monoclinic NbTaO5 in Pm; r2SCAN (remark: doubtful); m_h* (harmonic average over directions) 2.153 m₀
rhombohedral ScIn3O6 in R3; PBEsol (remark: doubtful); m_h* (harmonic average over directions) 2.034 m₀
W2MoS4Se2 in P3m1, -1% uniaxial strain along [0001]; PBE+D3(BJ); m_h* (harmonic average over directions) 0.686 m₀; energy relative to the unstrained structure 0.432 meV/atom; uniaxial stress (tension positive) -0.624 GPa
Ti3GeO8 in Cmmm, -2.4% biaxial strain in the (010) plane; GFN1-xTB (tight binding); m_h* (harmonic average over directions) 1.157 m₀; energy relative to the unstrained structure 14.88 meV/atom; direction-averaged in-plane stress σ_ip (positive for tension) -11.24 GPa
Mg3CdZn2O6 in P3m1; PBE; m_h* (harmonic average over directions) 1.158 m₀
Hf2Zr2Se3S5, sheet, -1.5% biaxial strain in its plane; PBE; m_h* (harmonic average over directions) 0.202 m₀; energy relative to the unstrained structure 5.470 meV/atom; mean normal membrane stress (tension positive) -1.404 N/m
Pb2SnTiO6 in Pmm2, +4.5% shear strain between [100] and [010]; r2SCAN (remark: doubtful); m_h* (harmonic average over directions) 0.689 m₀
Na3AgS2 in Ibam, +1% biaxial strain in the (001) plane, other dimensions held; RPBE (remark: doubtful); m_h* (harmonic average over directions) 1.504 m₀
orthorhombic GeSi3O8 in Cmmm, (001)-plane biaxial strain: -1.5%; PBEsol; m_h* (harmonic average over directions) 1.191 m₀; direction-averaged in-plane stress σ_ip (positive for tension) -8.104 GPa
orthorhombic Ga2InAs3 in Imm2, at a pressure of 2 GPa; PBEsol (remark: doubtful: the gap is so narrow that the bands may be inverted); m_h* (harmonic average over directions) 0.043 m₀
monoclinic Li2AsPS6 in Cm, (100)-plane biaxial strain: +2%; PBE (remark: doubtful); m_h* (harmonic average over directions) 1.081 m₀
tetragonal SnTiBa2O6 in P4/mmm, +2% axial strain in the [001] direction; PBEsol (remark: doubtful); m_h* (harmonic average over directions) 1.102 m₀
W4SSe7 in P3m1, -3% uniaxial strain along [11-20], other dimensions held; GFN1-xTB (tight binding); m_h* (harmonic average over directions) 0.985 m₀; energy relative to the unstrained structure 10.57 meV/atom; uniaxial stress (tension positive) -6.396 GPa
BaPt2S3 in P41212; LDA; m_h* (harmonic average over directions) 1.048 m₀
monoclinic W4SSe6Te in Cm, (100) in-plane biaxial strain of -2.25%, no out-of-plane cell relaxation; optB88-vdW; m_h* (harmonic average over directions) 1.050 m₀
monoclinic Mg2GeSiN4 in P2_1, (010)-plane biaxial strain: +0.5%; PBEsol; m_h* (harmonic average over directions) 1.583 m₀; energy relative to the unstrained structure 0.577 meV/atom; direction-averaged in-plane stress σ_ip (positive for tension) 1.779 GPa
trigonal InScBN3 in P3m1; LAK; m_h* (harmonic average over directions) 0.659 m₀
tetragonal TaSbO5 in I4mm; PBEsol (remark: doubtful); m_h* (harmonic average over directions) 1.462 m₀
InZnSiN3 in Cc, +1.2% biaxial strain in the (001) plane; PBEsol; m_h* (harmonic average over directions) 0.812 m₀; energy relative to the unstrained structure 3.589 meV/atom; direction-averaged in-plane stress σ_ip (positive for tension) 4.125 GPa
hexagonal AlLiPF in P6_3mc; PBEsol; m_h* (harmonic average over directions) 0.279 m₀
rutile tin dioxide in P4_2/mnm, +2% axial strain in the [100] direction; mBJ; m_h* (harmonic average over directions) 1.815 m₀
tetragonal GaAlB2N4 in P-42m; LDA (remark: doubtful); m_h* (harmonic average over directions) 0.672 m₀
hexagonal Ge3Si3N8 in P-6, (0001)-plane biaxial strain: +3%; PBEsol (remark: doubtful); m_h* (harmonic average over directions) 1.925 m₀; energy relative to the unstrained structure 28.63 meV/atom
ZrSSe, sheet; GFN1-xTB (tight binding); m_h* (harmonic average over directions) 0.484 m₀